Al$_{2}$O$_{3}$ on gallium-terminated (001) GaSb, Al atom (bonded to 5 O at 1.79 to 1.97 Å; 1.4 Å into the amorphous Al2O3 from the interface) in a stack by HSE06 ΔSCF (remark: atoms' shifts narrowly missed their lab check; one small model of the interface; the frozen core made Al's shifts 12% off in test molecules) => Al 2p chemical shift from the average binding energy in the bulk-like region of the amorphous Al$_{2}$O$_{3}$ -0.18 eV
Ga1 In1 O4 Zn1 in P2/m, Ga-site Al neighboring O-site F, Ga and Zn ordered in rows, charge +1, on the O site with 1 Ga at 1.94 Å and 3 In at 2.21 to 2.23 Å, atom: Al with 4 O at 1.77 to 1.91 Å and 1 F at 2.04 Å, part of the defect by HSE06 ΔSCF on r²SCAN geometries (remark: such values missed their lab check, which had only other elements) => Al 2p XPS chemical shift vs. Al on the Ga site (q = 0) 0.54 eV
anatase TiO2 in I41/amd, Al on Ti's site next to interstitial H, charge 0, atom: Al with 6 O at 1.85 to 1.96 Å, part of the defect by PBEsol ΔSCF on r²SCAN geometries (remark: such values missed their lab check, which had only other elements) => Al 2p XPS chemical shift vs. Al on the Ti site (q = -1) 0.08 eV
wurtzite AlN in P63mc, Ge on Al's site next to a vacancy of N, charge +2, atom: Al with 3 N at 1.83 to 1.85 Å, 2.1 Å from the defect by r²SCAN ΔSCF (remark: such values missed their lab check, which had only other elements) => Al 2p core-electron binding energy shift (ΔCEBE) relative to the pristine lattice 1.39 eV, Al 2p initial-state CLS vs. defect-free bulk 1.66 eV, screening contribution to the Al 2p binding-energy shift with respect to the pristine crystal -0.27 eV
diamond-cubic Ge in Fd$\bar{3}$m, substitutional Al neighboring an interstitial H atom, at the measured lattice, charge 0, atom: Al with 1 H at 1.69 Å and 3 Ge at 2.41 to 2.43 Å, part of the defect by HSE06 ΔSCF on r²SCAN geometries (remark: such values missed their lab check, which had only other elements; one k-point can split like atoms by about 0.3 eV) => Al 2p XPS chemical shift vs. Al on the Ge site (q = -1) 0.80 eV
ZrO$_{2}$ on Al$_{2}$O$_{3}$ (both amorphous), Al atom (bonded to 5 O at 1.83 to 1.95 Å; 4.4 Å from the defect's centre; 1.0 Å into the amorphous Al2O3 from the interface) at interstitial H (charge +1; 2.2 Å into the amorphous Al2O3 from the interface) in a stack by HSE06 ΔSCF (remark: atoms' shifts narrowly missed their lab check; one small model of the interface; includes a wider rearrangement of the stack; the frozen core made Al's shifts 12% off in test molecules) => Al 2p core-electron binding energy shift (ΔCEBE), zeroed at the interior average of the amorphous Al$_{2}$O$_{3}$ film without the defect 0.42 eV
diamond cubic Si in Fd$\bar{3}$m, substitutional Al neighboring an interstitial O atom, charge +1, atom: Al with 1 O at 1.79 Å and 2 Si at 2.34 Å, part of the defect by r²SCAN ΔSCF (remark: such values missed their lab check, which had only other elements; one k-point can split like atoms by about 0.3 eV) => Al 2p XPS chemical shift vs. Al on the Si site (q = -1) 2.36 eV, initial-state contribution to the Al 2p core-level shift relative to substitutional Al on the Si site in charge state -1 2.17 eV, core-hole screening contribution to the Al 2p binding-energy shift with respect to substitutional Al_Si with charge -1 0.19 eV
hexagonal GaN, Ga-site Al neighboring an interstitial F atom, charge +1, atom: Al with 1 F at 1.79 Å and 3 N at 1.85 to 1.87 Å, part of the defect by r²SCAN ΔSCF (remark: such values missed their lab check, which had only other elements) => Al 2p XPS chemical shift vs. Al on the Ga site (q = 0) 1.03 eV, initial-state contribution to the Al 2p core-level shift relative to substitutional Al on the Ga site in charge state 0 0.99 eV, core-hole screening contribution to the Al 2p binding-energy shift with respect to substitutional Al_Ga with charge 0 0.04 eV
amorphous Al$_{2}$O$_{3}$ on the (11$\bar{2}$0) surface of ZnO, Al atom (bonded to 6 O at 1.82 to 2.25 Å; 2.6 Å into the amorphous Al2O3 from the interface) in a stack by HSE06 ΔSCF (remark: atoms' shifts narrowly missed their lab check; one small model of the interface; the frozen core made Al's shifts 12% off in test molecules) => Al 2p chemical shift from the average binding energy in the bulk-like region of the amorphous Al$_{2}$O$_{3}$ -0.21 eV
Al$_{2}$O$_{3}$-on-GaN heterostructure with (0001) substrate orientation, Al atom (bonded to 3 O at 1.76 to 1.80 Å and 1 N at 1.86 Å; 0.9 Å into the amorphous Al2O3 from the interface at the N face (000-1) of GaN) in a stack by r²SCAN ΔSCF on HSE06 geometries (remark: atoms' shifts narrowly missed their lab check; one small model of the interface; the glass has partly ordered; the frozen core made Al's shifts 12% off in test molecules) => Al 2p chemical shift from the average binding energy in the bulk-like region of the amorphous Al$_{2}$O$_{3}$ -0.22 eV
HfO$_{2}$ (amorphous) contacted on both sides by Ti$_{3}$AlC(001), Al atom (bonded to 1 O at 2.01 Å and 8 Ti at 2.74 to 3.12 Å; in the electrode's outer plane) in a stack by LAK ΔSCF on r²SCAN geometries (remark: atoms' shifts narrowly missed their lab check; one small model of the interface; the stack's own moments are left out; the frozen core made Al's shifts 12% off in test molecules) => Al 2p binding energy shift relative to the average peak position in the electrode interior 0.37 eV
Al$_{2}$O$_{3}$ on SiO$_{2}$ (both amorphous), Al atom (bonded to 3 O at 1.77 to 1.78 Å and 1 Si at 2.39 Å; 1.6 Å from the defect's centre; 2.0 Å into the amorphous Al2O3 from the interface) at an O vacancy (charge 0; 0.6 Å into the amorphous Al2O3 from the interface) in a stack by HSE06 ΔSCF (remark: atoms' shifts narrowly missed their lab check; one small model of the interface; the frozen core made Al's shifts 12% off in test molecules) => ΔE$_{B}$(Al 2p) relative to the same atom in the defect-free system -0.29 eV
Al$_{2}$O$_{3}$-on-Al$_{0.25}$Ga$_{0.75}$N heterostructure with (0001) substrate orientation, Al atom (bonded to 4 O at 1.78 to 1.88 Å; 2.0 Å from the defect's centre; 4.9 Å into the amorphous Al2O3 from the interface at the Ga face (0001) of Al0.25Ga0.75N) at an O vacancy (charge 0; 3.9 Å into the amorphous Al2O3 from the interface at the N face (000-1) of Al0.25Ga0.75N) in a stack by HSE06 ΔSCF (remark: atoms' shifts narrowly missed their lab check; one small model of the interface; the glass has partly ordered; the frozen core made Al's shifts 12% off in test molecules) => ΔE$_{B}$(Al 2p) relative to the same atom in the defect-free system -0.21 eV
Al$_{2}$O$_{3}$ on InGaZn$_{4}$O$_{7}$ (both amorphous), Al atom (bonded to 3 O at 1.72 to 1.77 Å and 1 F at 1.84 Å; bonded to the added F; 0.4 Å into the amorphous InGaZn4O7 from the interface) at an O vacancy with added 2 F (charge 0; 0.9 Å into the amorphous Al2O3 from the interface) in a stack by PBEsol ΔSCF on HSE06 geometries (remark: atoms' shifts narrowly missed their lab check; one small model of the interface; the frozen core made Al's shifts 12% off in test molecules) => ΔE$_{B}$(Al 2p) relative to the same atom in the defect-free system 0.73 eV, Al 2p binding-energy shift excluding final-state screening, vs. the same atom with no defect 0.66 eV, final-state (screening) contribution to the Al 2p binding energy shift relative to the same atom in the defect-free structure 0.07 eV
Si$_{3}$N$_{4}$/Al$_{0.25}$Ga$_{0.75}$N system (polar Al$_{0.25}$Ga$_{0.75}$N orientations), Al atom (bonded to 3 N at 1.92 to 1.93 Å; 0.0 Å from the defect's centre; 0.7 Å into the Al0.25Ga0.75N from the interface at the metal face (0001) of Al0.25Ga0.75N) at an Al dangling bond (backed by three N) (charge 0; spin moment 1 μB; 0.7 Å into the Al0.25Ga0.75N from the interface at the metal face (0001) of Al0.25Ga0.75N) in a stack by HSE06 ΔSCF (remark: atoms' shifts narrowly missed their lab check; one small model of the interface; the mean of any spin-split line; the frozen core made Al's shifts 12% off in test molecules) => E$_{B}$(Al 2p) − ⟨E$_{B}$⟩(Al 2p inside defect-free Al$_{0.25}$Ga$_{0.75}$N) -0.15 eV
W(110)/a-Al$_{2}$O$_{3}$/W(110) (+6.2 O/nm²), Al atom (bonded to 3 O at 1.79 to 1.93 Å and 2 W at 2.62 to 2.73 Å; 2.1 Å into the amorphous Al2O3 from the electrode's outer plane) in a stack by PBEsol ΔSCF on r²SCAN geometries (remark: atoms' shifts narrowly missed their lab check; one small model of the interface; the stack has a lower, rebuilt form; the shift's zero is unsure by a few tenths of an eV; the frozen core made Al's shifts 12% off in test molecules) => Al 2p XPS chemical shift referenced to the average binding energy of amorphous Al$_{2}$O$_{3}$ sites 3 to 5.5 Å from the metal -1.44 eV, Al 2p ΔBE (initial state only, vs. the a-Al$_{2}$O$_{3}$ average taken 3–5.5 Å from the metal) -0.48 eV, core-hole screening contribution to the Al 2p shift with respect to the average line in the amorphous Al$_{2}$O$_{3}$ between 3 and 5.5 Å from the metal -0.96 eV
monoclinic HfO2 in P21/c, Al on Hf's site next to Sn on Hf's site, charge -3, atom: Al with 6 O at 1.84 to 2.17 Å, part of the defect by HSE06 ΔSCF on r²SCAN geometries (remark: such values missed their lab check, which had only other elements) => Al 2p XPS chemical shift vs. Al on the Hf site (q = -1) -0.66 eV
beta-Ga$_{2}$O$_{3}$ in C2/m, Ga-site Al neighboring the Ga self-interstitial, charge +1, on the Ga site with 4 O at 1.84 to 1.87 Å, atom: Al with 4 O at 1.72 to 1.83 Å and 1 Ga at 2.60 Å, part of the defect by PBEsol ΔSCF on r²SCAN geometries (remark: such values missed their lab check, which had only other elements) => Al 2p XPS chemical shift vs. Al on the Ga site (q = 0) 0.09 eV
low quartz (SiO$_{2}$), Si-site Al neighboring Si-site Mg, charge -1, atom: Al with 4 O at 1.69 to 1.88 Å, part of the defect by HSE06 ΔSCF on r²SCAN geometries (remark: such values missed their lab check, which had only other elements) => Al 2p XPS chemical shift vs. Al on the Si site (q = -1) 0.99 eV
α-Al$_{2}$O$_{3}$, interstitial Co atom, charge +3, atom: Al with 6 O at 1.81 to 1.97 Å and 1 Co at 2.26 Å, 2.3 Å from the defect by PBEsol ΔSCF on r²SCAN geometries (remark: such values missed their lab check, which had only other elements) => Al 2p core-electron binding energy shift (ΔCEBE) relative to the pristine lattice 1.26 eV
Al$_{2}$O$_{3}$/In$_{0.5}$Ga$_{0.5}$As(001) stack (cation-terminated substrate), Al atom (bonded to 3 O at 1.79 to 1.86 Å and 1 Al at 2.69 Å; 1.6 Å from the defect's centre; 5.4 Å into the amorphous Al2O3 from the interface) at an O vacancy (charge 0; 5.8 Å into the amorphous Al2O3 from the interface) in a stack by PBEsol ΔSCF on HSE06 geometries (remark: atoms' shifts narrowly missed their lab check; one small model of the interface; the alloy is an ordered stand-in; the frozen core made Al's shifts 12% off in test molecules) => Al 2p core-electron binding energy shift (ΔCEBE), zeroed at the interior average of the amorphous Al$_{2}$O$_{3}$ film without the defect -0.98 eV, initial-state (IS) core-level shift ΔE$_{IS}$ of Al 2p, with the mean binding energy inside the defect-free amorphous Al$_{2}$O$_{3}$ taken as zero -0.51 eV, core-hole relaxation contribution to the Al 2p chemical shift vs. the defect-free a-Al$_{2}$O$_{3}$ interior average -0.47 eV
(001)Si/Al$_{2}$O$_{3}$ structure, Al atom (bonded to 4 O at 1.67 to 1.83 Å; 1.6 Å into the amorphous Al2O3 from the interface) in a stack by PBEsol ΔSCF on HSE06 geometries (remark: atoms' shifts narrowly missed their lab check; one small model of the interface; the frozen core made Al's shifts 12% off in test molecules) => Al 2p chemical shift from the average binding energy in the bulk-like region of the amorphous Al$_{2}$O$_{3}$ -0.82 eV, initial-state component of the aluminum 2p chemical shift from the mean peak position inside the amorphous Al$_{2}$O$_{3}$ -0.62 eV, electronic relaxation contribution to the Al 2p BE shift from the average over interior aluminum atoms of the amorphous Al$_{2}$O$_{3}$ -0.20 eV
Al$_{2}$O$_{3}$ on InGaZnO$_{4}$ (both amorphous), Al atom (bonded to 4 O at 1.74 to 1.80 Å; 1.9 Å into the amorphous Al2O3 from the interface) in a stack by r²SCAN ΔSCF on HSE06 geometries (remark: atoms' shifts narrowly missed their lab check; one small model of the interface; the frozen core made Al's shifts 12% off in test molecules) => Al 2p chemical shift from the average binding energy in the bulk-like region of the amorphous Al$_{2}$O$_{3}$ 0.01 eV
Al$_{2}$O$_{3}$ on arsenic-terminated (001) GaAs, Al atom (bonded to 4 O at 1.73 to 1.85 Å; 1.9 Å into the amorphous Al2O3 from the interface) in a stack by PBEsol ΔSCF on HSE06 geometries (remark: atoms' shifts narrowly missed their lab check; one small model of the interface; the frozen core made Al's shifts 12% off in test molecules) => Al 2p chemical shift from the average binding energy in the bulk-like region of the amorphous Al$_{2}$O$_{3}$ -0.32 eV, initial-state component of the aluminum 2p chemical shift from the mean peak position inside the amorphous Al$_{2}$O$_{3}$ -0.14 eV, electronic relaxation contribution to the Al 2p BE shift from the average over interior aluminum atoms of the amorphous Al$_{2}$O$_{3}$ -0.18 eV
Al$_{0.25}$Ga$_{0.75}$N grown pseudomorphically on GaN(0001), Al atom (bonded to 3 N at 1.85 Å; 2.1 Å from the defect's centre; 1.2 Å into the Al0.25Ga0.75N from the interface at the N face (000-1) of GaN) at an N vacancy (charge +1; 0.9 Å into the GaN from the interface at the N face (000-1) of GaN) in a stack by r²SCAN ΔSCF on HSE06 geometries (remark: atoms' shifts narrowly missed their lab check; one small model of the interface; the alloy is an ordered stand-in; the frozen core made Al's shifts 12% off in test molecules) => E$_{B}$(Al 2p) − ⟨E$_{B}$⟩(Al 2p inside defect-free Al$_{0.25}$Ga$_{0.75}$N) 0.76 eV
amorphous Al$_{2}$O$_{3}$ on the (001) surface of SnO, Al atom (bonded to 4 O at 1.74 to 1.78 Å; 6.4 Å into the amorphous Al2O3 from the interface) in a stack by HSE06 ΔSCF on HSE06+D3(BJ) geometries (remark: atoms' shifts narrowly missed their lab check; one small model of the interface; the frozen core made Al's shifts 12% off in test molecules) => Al 2p chemical shift from the average binding energy in the bulk-like region of the amorphous Al$_{2}$O$_{3}$ -0.31 eV
a-Al$_{2}$O$_{3}$/β-Ga$_{2}$O$_{3}$($\bar{2}$01), Al atom (bonded to 5 O at 1.86 to 1.96 Å; 2.5 Å into the amorphous Al2O3 from the interface) in a stack by r²SCAN ΔSCF on HSE06 geometries (remark: atoms' shifts narrowly missed their lab check; one small model of the interface; the glass has partly ordered; the frozen core made Al's shifts 12% off in test molecules) => Al 2p chemical shift from the average binding energy in the bulk-like region of the amorphous Al$_{2}$O$_{3}$ 0.45 eV
Al$_{2}$O$_{3}$ on InGa$_{3}$Zn$_{2}$O$_{8}$ (both amorphous), Al atom (bonded to 5 O at 1.75 to 2.07 Å; 2.2 Å from the defect's centre; 2.9 Å into the amorphous Al2O3 from the interface) at an O vacancy (charge +2; 5.2 Å into the amorphous Al2O3 from the interface) in a stack by r²SCAN ΔSCF on HSE06 geometries (remark: atoms' shifts narrowly missed their lab check; one small model of the interface; the frozen core made Al's shifts 12% off in test molecules) => ΔE$_{B}$(Al 2p) relative to the same atom in the defect-free system 0.95 eV
Al$_{2}$O$_{3}$ on In$_{3}$GaZn$_{2}$O$_{8}$ (both amorphous), Al atom (bonded to 6 O at 1.84 to 2.02 Å; 1.2 Å into the amorphous Al2O3 from the interface) in a stack by PBEsol ΔSCF on HSE06 geometries (remark: atoms' shifts narrowly missed their lab check; one small model of the interface; the frozen core made Al's shifts 12% off in test molecules) => Al 2p chemical shift from the average binding energy in the bulk-like region of the amorphous Al$_{2}$O$_{3}$ -0.36 eV, initial-state component of the aluminum 2p chemical shift from the mean peak position inside the amorphous Al$_{2}$O$_{3}$ -0.21 eV, electronic relaxation contribution to the Al 2p BE shift from the average over interior aluminum atoms of the amorphous Al$_{2}$O$_{3}$ -0.15 eV
amorphous HfO2 on amorphous Al2O3, Al atom (bonded to 4 O at 1.74 to 1.75 Å; 5.6 Å into the amorphous Al2O3 from the interface) in a stack by r²SCAN ΔSCF on HSE06 geometries (remark: atoms' shifts narrowly missed their lab check; one small model of the interface; the frozen core made Al's shifts 12% off in test molecules) => Al 2p chemical shift from the average binding energy in the bulk-like region of the amorphous Al$_{2}$O$_{3}$ -0.28 eV
Al$_{2}$O$_{3}$ (amorphous) between the (0001) faces of two ruthenium electrodes, Al atom (bonded to 3 O at 1.74 to 1.86 Å and 3 Ru at 2.60 to 2.73 Å; 2.1 Å into the amorphous Al2O3 from the electrode's outer plane) in a stack by PBEsol ΔSCF on r²SCAN geometries (remark: atoms' shifts narrowly missed their lab check; one small model of the interface; the stack has a lower, rebuilt form; the shift's zero is unsure by a few tenths of an eV; the frozen core made Al's shifts 12% off in test molecules) => Al 2p XPS chemical shift referenced to the average binding energy of amorphous Al$_{2}$O$_{3}$ sites 3 to 5.5 Å from the metal -1.31 eV, Al 2p ΔBE (initial state only, vs. the a-Al$_{2}$O$_{3}$ average taken 3–5.5 Å from the metal) -0.38 eV, core-hole screening contribution to the Al 2p shift with respect to the average line in the amorphous Al$_{2}$O$_{3}$ between 3 and 5.5 Å from the metal -0.93 eV
Al$_{2}$O$_{3}$ (amorphous) between the (111) faces of two platinum electrodes, Al atom (bonded to 4 O at 1.74 to 1.79 Å; 2.9 Å into the amorphous Al2O3 from the electrode's outer plane) in a stack by LAK ΔSCF on r²SCAN geometries (remark: atoms' shifts narrowly missed their lab check; one small model of the interface; the shift's zero is unsure by a few tenths of an eV; the frozen core made Al's shifts 12% off in test molecules) => Al 2p XPS chemical shift referenced to the average binding energy of amorphous Al$_{2}$O$_{3}$ sites 3 to 5.5 Å from the metal -0.39 eV